Simulation summary

tetragonal CrNi8V [P4/m]
functional: WC
remark: doubtful: it includes the strain energy of another functional's geometry
mixing energy relative to VNi4 and CrNi4 in the I4/m structure: -1.049 meV/atom